{"compound": "CeSb(001)", "space_group": "Fm-3m", "system": "6.3 Å film", "method": "optPBE-vdW", "remark": "doubtful: it includes the strain energy of another functional's geometry", "surface energy σ [J/m²]": 0.65}
{"compound": "Ba₂MgS₂I₂(100)", "space_group": "I4/mmm", "system": "9.9 Å film", "method": "vdW-DF3-opt1", "remark": "doubtful: it includes the strain energy of another functional's geometry", "surface energy σ [J/m²]": 0.52}
{"compound": "RhAuSn2", "space_group": "P-3m1", "method": "HSE06", "remark": "doubtful: it includes the strain energy of another functional's geometry", "enthalpy of formation [eV/atom]": -0.42}
{"compound": "Mg5SSe4", "space_group": "Imm2", "method": "SCAN", "remark": "doubtful: it includes the strain energy of another functional's geometry", "enthalpy of formation [eV/atom]": -1.48}
{"compound": "Na₂InBiI₆", "space_group": "R3", "system": "arsenic on the bismuth site (As_Bi), 1 in 4", "method": "SCAN+rVV10", "remark": "doubtful: it includes the strain energy of another functional's geometry", "ΔE_sub [eV]": 1.04}
{"compound": "Nb₂MoGa₂(100)", "space_group": "P4/mbm", "system": "13.5 Å film", "method": "r²SCAN+SOC", "density of electronic states g(E) within roughly 0.2 eV on either side of the Fermi level [states/eV per atom]": 0.584}
{"compound": "CoV", "space_group": "P6₃/mmc", "method": "PBEsol+DMFT", "calculated band gap [eV]": 0.00}
{"compound": "MgAgCu", "space_group": "P4/nmm", "system": "gold on the copper site (Au_Cu), 1 in 8", "method": "HSE06", "density of electronic states g(E) within roughly 0.4 eV on either side of the Fermi level [states/eV per atom]": 0.255}